| formula | space group | case | theory | remark | defect formation energy with E$_F$ halfway between the VBM and CBM [eV] |
|---|---|---|---|---|---|
| ordered Hg$_{0.5}$Cd$_{0.5}$O | No. 12 | cadmium interstitial, in equilibrium with the host's decomposition products | r2SCAN with HSE06 band edges | further charges may be stable; The perfect crystal gains by a distortion that a defect or a carrier set off in the larger supercell, so it is probably unstable at 0 K, and these numbers are for the undistorted form | 2.69 |
| Er$_2$HfS$_5$ | No. 62 | hafnium interstitial, under the most favorable growth conditions for the defect | r2SCAN with HSE06 band edges | further charges may be stable | 3.12 |
| SrLa$_2$S$_2$F$_4$ | No. 139 | interstitial hydrogen, under the most favorable growth conditions for the defect | r2SCAN with HSE06 band edges | - | 1.21 |
| Th$_2$S$_5$ | No. 60 | arsenic dopant on a sulfur site, 8d site (0.1, 0.4, 0.15), growth conditions most favorable to the defect | r2SCAN with HSE06 band edges | further charges may be stable | 1.27 |
| YAg$_2$GaS$_4$ | No. 1 | zirconium dopant on an yttrium site, 1a site, fractional coordinates 0.38, 0.59, 0.97, growth limit where the defect forms most readily | r2SCAN with HSE06 band edges | - | 0.31 |
| SrY$_2$F$_8$ | No. 12 | fluorine vacancy, 8j site at (0.19, 0.14, 0.57), most favorable growth conditions for the defect | r2SCAN with HSE06 band edges | further charges may be stable | -1.96 |
| Li$_3$AlF$_6$ | No. 33 | lithium vacancy, 4a site, fractional coordinates 0.13, 0.65, 0.49, growth limit where the defect forms most readily | r2SCAN with HSE06 band edges | further charges may be stable | -1.63 |
| Mg3Se2S | Cc | Tm on Mg's site, site 4a at 0 0.08 0, in the growth that favours it most | r2SCAN+rVV10 with HSE06 band edges | further charges may be stable | 0.15 |